Task: estimate the r2SCAN result for an In atom (bonded to 5 O and 1 H; to 5 O without the defect; 1.93 Å from the defect) at an O vacancy holding two H (charge 0; as one H on metal and a hydroxyl; the missing O was bonded to 3 In; nearest metals In at 2.0 Å, In at 2.1 Å, In at 2.3 Å, Zn at 3.0 Å and Zn at 3.2 Å) in InGaZnO₄ (amorphous) (remark: such values missed their lab check, which had only other elements; a learned potential made the glass; it may ionize in a larger cell; includes a lasting rearrangement of the glass).
Answer: ¹¹⁵In quadrupolar coupling constant C_Q 170 MHz and ηQ 0.87

Q: What does transition-state theory on HSE06-D3(BJ)//r2SCAN+rVV10 give for the reaction Si-H* + Ru(EtCp)(dmpd) → Si-Ru(EtCp)* + Hdmpd (Ru(EtCp)(dmpd) = (2,4-dimethylpentadienyl)(ethylcyclopentadienyl)ruthenium) on Si(100)-(2×1), with one H on each dimer atom (1.18 nm² cell, gas at 10 Pa) (remark: r2SCAN+rVV10 missed its lab check on sticking probabilities; crowded by its periodic images)?
A: The log10 of the net rate per site in s⁻¹ at 150 °C, ignoring competing reactions is -11.9, the log10 of the net rate per site in s⁻¹ at 250 °C, ignoring competing reactions is -9.7, the log10 of the net rate per site in s⁻¹ at 350 °C, ignoring competing reactions is -8.2 and the log10 of the net rate per site in s⁻¹ at 450 °C, ignoring competing reactions is -7.1.

Q: What does rev-vdW-DF2 give for interstitial H at the coincidence interface of tetragonal MoSi2(110) with two sheets of graphene (one solute atom per 0.71 nm², matched at 4:13 surface cells, rotated by 13.9°, graphene strained by 2.1% and 1.8%) (remark: the same calculation in r2SCAN missed its lab check; an idealized interface, with no sites tried inside the graphene)?
A: The Rice-Wang strengthening energy per solute atom (negative if embrittling) with the solute on the graphene fracture surface is 1.38 eV.

Task: estimate the PBEsol result for a freestanding 0.43-nm-thick (101̄0)-oriented thin film of hexagonal Co (P6₃/mmc) (4 atomic layers, both faces Co-terminated and cut 0.71 Å above the next layer, 300 K, current along [0001]) (remark: not checked against measurements).
Answer: ballistic Landauer conductance per unit width at μ − EF = -0.2 eV 6.10 G₀/nm, ballistic Landauer conductance per unit width at μ − EF = -0.1 eV 6.14 G₀/nm, ballistic Landauer conductance per unit width at μ − EF = +0.1 eV 7.76 G₀/nm and ballistic Landauer conductance per unit width at μ − EF = +0.2 eV 8.02 G₀/nm

Q: What does r2SCAN on r2SCAN+rVV10 geometries give for intact adsorbed TaF5 on adsorbate-free Cu (111) facet (coverage 1.14 per nm²)?
A: The work function of the adsorbate-covered surface is 5.33 eV.

Q: What does transition-state theory on optB88-vdW//r2SCAN+rVV10 give for the reaction Ru(tmm)(CO)3 → Ru(tmm)(CO)2* + CO (Ru(tmm)(CO)3 = tricarbonyl(trimethylenemethane)ruthenium) at a full inhibitor layer of (dimethylamino)trimethylsilane (bound by SiMe3(NMe2) + H* → SiC3H9* + C2H7N; 2.5 per nm²) on Ru(0001) surface covered by disordered RuO₂ with 3.8 OH/nm² (Ru native-oxide model) (1.57 nm² cell, gas at 10 Pa) (remark: not checked against measurements; a surface atom is drawn up, over an unknown barrier; from a constrained structure, not a true saddle; its electronic state is in doubt; one patch of a glass that a learned potential made; the true top may be higher; with estimated vibrations)?
A: The Arrhenius activation energy Ea with the adsorbed state as initial state, T = 250 °C is 2.05 eV, the log10 of the rate constant from the adsorbed state in s⁻¹ at 250 °C is -7.3 and the log10 of the reactive sticking probability at 250 °C is -19.6.

Task: estimate the ωB97M-V/SMD//B3LYP-D4 result for the CH₃C(O)OOH + SiH(OH)(GeH₃)₂ reaction yielding CH₃COOH + SiH(OH)(GeH₃)(OGeH₃) in water (undissociated molecules at 1 mol/L in pure water, no explicit solvent) (remark: checked against only a few measurements).
Answer: change in Gibbs energy on reaction at 25 °C -459.0 kJ/mol and change in electronic energy on reaction -464.6 kJ/mol

Q: What does HSE06 on r2SCAN geometries give for an O atom (bonded to 2 In, 1 Ga and 1 Zn at 1.87 to 2.63 Å) in amorphous In-Ga-Zn oxide (In:Ga:Zn = 2:1:1) (defect-free, quenched sample 4) (remark: such values missed their lab check; a learned potential made the glass; the sign means little, as η is near 1)?
A: The ¹⁷O QCC (C_Q) is 3.96 MHz.

Task: estimate the ωB97M-V without VV10//ωB97X-D3(BJ) result for gaseous CF2=CH (name: 2,2-difluorovinyl radical) (remark: not checked against measurements).
Answer: isotropic static electronic polarizability 4.09 Å³

Task: estimate the r2SCAN with half a core hole result for an O atom (neighbours Zn at 1.92 Å (which has 4 O), Zn at 1.97 Å (6 O), In at 2.12 Å (5 O), Ga at 2.17 Å (6 O); 2.95 Å from the defect) at an O vacancy (charge 0; the missing O was bonded to 1 In, 1 Ga and 2 Zn; nearest metals Zn at 1.8 Å, Ga at 2.1 Å, In at 2.5 Å, Zn at 2.6 Å and Zn at 2.9 Å) in a-InGaZnO (In:Ga:Zn = 1:1:2) (1 eV broadening, energy scale calibrated to ZnO's measured peak) (remark: such values missed their lab check; a learned potential made the glass).
Answer: E_onset (O K-edge, σ = 0.25 Mb) 531.20 eV, center of gravity of the O K-edge absorption from 528 to 548 eV 538.89 eV, location of the 1st of 3 maxima in the O K-edge absorption cross-section 535.3 eV, O K-edge photoabsorption peak location (no. 2 of 3) 538.4 eV and position of the 3rd of 3 oxygen K-edge X-ray absorption peaks 546.5 eV

Task: estimate the r2SCAN + transition-state theory with r2SCAN vibrations result for a Zr self-interstitial in tetragonal Al3 Zr1 (I4/mmm) (D023 structure) (remark: this method missed its lab check on diffusion in compounds; its lowest form is Zr on Al's site plus Al interstitial; a lower path may exist).
Answer: lg D of the migrating defect in the [001] direction (c axis), D in cm² s⁻¹, 300 °C -38.6

Q: What does transition-state theory on HSE06-D3(BJ)//r2SCAN+rVV10 give for the reaction C6H13S* + H* → HexSH at a full inhibitor layer of hexanethiol (bound by HexSH + OH* → C6H13S* + H2O; 4.5 per nm²) on amorphous Al₂O₃ with 7.2×10¹⁴ OH/cm² (1.11 nm² cell) (remark: r2SCAN+rVV10 missed its lab check on layers' densities and losses; one patch of a glass that a learned potential made; the slab has a lower form)?
A: The forward activation energy from the Arrhenius equation at 250 °C is 0.96 eV, the log10 k_fwd (k_fwd in s⁻¹) at 250 °C is 4.1, the log10 of the back-reaction rate constant in s⁻¹ at 250 °C is 5.9, the −kB d ln k_des/d(1/T) of the gaseous product at 250 °C is 1.32 eV and the log10 of the desorption rate constant of the gaseous product in s⁻¹ at 250 °C is 6.6.

Task: estimate the B2GP-PLYP-D3(BJ)//ωB97X-D3(BJ) result for the gas-phase dissociation GeMe3(SiMe3) → GeMe2(SiMe3) + CH3 (remark: not checked against measurements).
Answer: energy required to break the bond at T = 0 K 3.23 eV

Q: What does HSE06 give for a Zr-for-As substitution in monoclinic As2 Se3 (C2/m) (on the 4i site with 6 Se neighbours at a mean 2.68 Å, with the pure elements as reservoirs) (remark: a hybrid suits this metal reservoir poorly; not checked against measurements)?
A: The defect formation energy at mid-gap is -4.10 eV, the most stable charge state with the Fermi level at midgap is 1 e, the charge-state +1 formation energy (EF at the VB maximum) is -4.61 eV and the charge-state -1 formation energy (EF at the VB maximum) is -2.97 eV.

Task: estimate the PBEsol on r2SCAN+rVV10 geometries result for Ba-doped SrTiO₃ perovskite (3 Ba replacing Sr per 4 f.u.) (lowest arrangement found, (001) film clamped to the lattice of SrMoO3, space group Pm, pseudocubic axes a ≤ b) (remark: this method missed its lab check; for one orientation of the dopants).
Answer: aa component of the electronic dielectric tensor 6.12, high-frequency dielectric constant along b 6.12 and cc component of the high-frequency dielectric tensor ε∞ 5.86

Task: estimate the RPBE on r2SCAN geometries result for vacancy-mediated Ag diffusion in trigonal C1 Ta2 (P3̄m1) (on Ta's site, paired with a vacancy of Ta) (remark: not checked against measurements).
Answer: solute–vacancy binding enthalpy at 0 K (positive when the pair is bound) 1.04 eV

Q: What does ωB97M-V//r2SCAN+rVV10 give for the reaction pyrrole → NC4H4* + H* (by N-H scission, opening one of the surface's Si-O bonds) on amorphous SiO2 with 4.1 OH per nm² (1.45 nm² cell) (remark: r2SCAN+rVV10 missed its lab check on barriers; one patch of a glass that a learned potential made; the adsorbed and transition states count from slightly different forms of the surface; the slab has a lower form)?
A: The activation barrier relative to the adsorbed state is 2.31 eV.

Q: What does r2SCAN+rVV10 on r2SCAN geometries give for a single interstitial La atom in a-SiOCN:H with 11% H (charge +1, mean over cells) (remark: not checked against measurements; the glass is a bond-switching model; a lower path may be missing)?
A: The activation barrier for moving 10 Å from the ground-state site is 3.81 eV.

Q: What does transition-state theory on HSE06-D3(BJ)//r2SCAN+rVV10 give for the reaction HfCl4 → HfCl3* + Cl* at a full inhibitor layer of benzenethiol (bound by PhSH + OH* → C6H5S* + H2O; 4.2 per nm²) on amorphous HfO2 with 6.7 OH per nm² (1.19 nm² cell, gas at 10 Pa) (remark: not checked against measurements; one patch of a glass that a learned potential made; with estimated vibrations)?
A: The log10 of the rate constant from the adsorbed state in s⁻¹ at 250 °C is 3.2.

Q: What does PBE0-D3(BJ) give for the gas-phase reaction Al(NMe2)3 → AlH(NMe2)2 + MeN=CH2 (remark: not checked against measurements; the saddle lies below the separated products)?
A: The enthalpy of activation at 298 K (one step) is 174.6 kJ/mol and the Δ‡S (one step, 298 K, 1 bar) is 14 J/(mol K).

Task: estimate the optB88-vdW//PBE0-D3(BJ) result for the gas-phase reaction MoOCl3 → MoCl3 + O (remark: not checked against measurements).
Answer: heat of reaction, ΔH, at 298 K 657.5 kJ/mol

Task: estimate the B2GP-PLYP-D3(BJ)//ωB97X-D3(BJ) result for gaseous IrOBr3⁻ (doublet, anion of: tribromooxoiridium) (remark: spin-contaminated).
Answer: quartet–doublet electronic energy gap (EQ − ED) 0.41 eV

Task: estimate the ωB97M-V//ωB97X-D3(BJ) result for anion dissociation (ScCl₃(PH₃)⁻ → ScCl₂(PH₃) + Cl⁻, gas phase) (remark: not checked against measurements; unsure, as CCSD(T) disagrees).
Answer: E_diss at 0 K 2.73 eV

Q: What does DD-PBE0 on HSE06 geometries give for a vacant Si site in 4H-SiC (4H polytype, charge -3, spin 1/2, on the quasi-cubic site of Si, about Cs symmetry, nucleus: C with 3 Si at 1.83 to 1.84 Å, with the most spin)?
A: The A_iso(¹³C) is 101 MHz, the ¹³C anisotropic hyperfine parameter b (A∥ = a + 2b) is 54.3 MHz and the net spin within the atom's Voronoi cell is 0.616 electrons.

Task: estimate the scalar-relativistic r2SCAN result for an isolated pair of neutral Cd atoms (lowest electronic state found, the interaction energy over the bare nuclei's repulsion) (remark: not checked against measurements).
Answer: screening function Φ(R = 0.35 Å) 0.0933, screening function Φ(R = 0.4 Å) 0.0736, screening function Φ(R = 0.45 Å) 0.0598, screening function Φ(R = 0.5 Å) 0.0495, screening function Φ(R = 0.6 Å) 0.0339 and screening function Φ(R = 0.7 Å) 0.0227

Task: estimate the ωB97X-D3(BJ) result for gaseous Ir(C2H4) (name: (ethylene)iridium).
Answer: Hirshfeld partial charge on iridium 0.06 e, Hirshfeld charge of the ethene ligand -0.06 e, Hirshfeld spin density on Ir 1.01 and Hirshfeld spin population on the ethylene ligand -0.01

Q: What does r2SCAN+rVV10 give for one Mn atom on free-standing pristine monolayer GaS (at its deepest site)?
A: The out-of-plane distance from the centre plane of the sheet is 0.01 Å, the QB(Mn) is 0.29 e, the Hirshfeld spin moment of Mn is 2.90 Bohr magnetons, the total magnetic moment is 3 Bohr magnetons and the minimum Mn–Ga distance is 2.44 Å.

Task: estimate the r2SCAN result for a C interstitial defect in wurtzite AlN (P6₃mc) (charge -2, atom: N with 1 C at 1.54 Å and 3 Al at 1.76 to 1.90 Å, 1.5 Å from the defect).
Answer: ground-state partial charge on nitrogen from Bader analysis -1.91 e and shift in the QTAIM atomic charge of N from its value in the defect-free crystal 0.49 e

Q: What does RPBE on r2SCAN geometries give for a Pt-for-Ti substitution in cubic N1 Ti1 (Fm3̄m) (rich limits set by the pure elements or spontaneous vacancies, ignoring other compounds) (remark: not checked against measurements)?
A: The heat of solution of bulk platinum at the Ti-rich limit is 6.00 eV and the heat of solution of bulk platinum at the N-rich limit is 4.24 eV.

Q: What does PBEsol give for wurtzite AlN with Mg on 16.7% of the cation sites and Hf on 16.7% of the cation sites ((0001) film at +1% biaxial strain, one quasi-random Al32Mg8Hf8N48 cell, single domain) (remark: not checked against measurements)?
A: The elastic constant C11 is 283 GPa, the elastic constant C12 is 129 GPa, the elastic constant C13 is 119 GPa, the elastic constant C33 is 182 GPa and the elastic constant C44 is 98 GPa.

Task: estimate the r2SCAN+rVV10 result for an adatom of N on free-standing monolayer h-BN (remark: the conduction band edge is a weakly bound state; such values missed their lab check).
Answer: (0/+) defect level below the bottom of the conduction band 5.39 eV and (-/0) defect level below the bottom of the conduction band 3.21 eV

Task: estimate the LAK on r2SCAN geometries result for an O atom (bonded to 3 In; 2.52 Å from the defect) at an O vacancy holding one H (charge -1; as H on metal; the missing O was bonded to 3 In and 1 Ga; nearest metals Ga at 1.4 Å, In at 2.0 Å, In at 2.5 Å, In at 3.6 Å and Ga at 3.9 Å) in a-InGaZnO (In:Ga:Zn = 3:1:1) (remark: such values missed their lab check; a learned potential made the glass; metals trap two of the electrons, and in HSE06 such forms are almost never as stable as charge +1).
Answer: ¹⁷O QCC (C_Q) 4.23 MHz